Computed values

| compound | method | remark | result |
|---|---|---|---|
| 1L-antimonene/1L-HfS2 | HSE06 with r2SCAN's spin-orbit shift | unreliable, as it has next to no gap | computed lower sheet's gap 2.007 eV; computed upper sheet's gap 1.466 eV |
| amorphous SiO2/largely crystalline HfO2 with an oxide layer of B, at 3.6×10¹⁴ cations/cm² | r2SCAN with HSE06's opening | a learned potential made the glass; this method failed its lab check | computed slab gap 5.105 eV |